DFT results

formula & functional & remark & result \\
\hline
Au(111) on SrO(001) (rock salt structure) & r2SCAN+rVV10 & - & vertical distance across the interface 2.88 Å \\
Cmcm Zr3AlN(001)/P-4m2 CdZnTe2(100) [zincblende (110)] & r2SCAN+rVV10 with HSE06 band edges & this method failed a lab check: a barrier's change between two metals on one substrate & n-type Schottky barrier 0.314 eV; p-type Schottky barrier 1.22 eV \\
Fd-3m LaRu2(110)/Fd-3m La2Zr2O7(110) & r2SCAN+rVV10 with HSE06 band edges & this method failed a lab check: a barrier's change between two metals on one substrate & n-type Schottky barrier 1.52 eV; p-type Schottky barrier 4.02 eV \\
Fm-3m PbSe(100) on P63/m AcCl3(11-20), fit 2 & r2SCAN+rVV10 with HSE06 band edges & - & ΔE_v (PbSe relative to AcCl3) 4.06 eV; ΔE_c (PbSe relative to AcCl3) -1.91 eV \\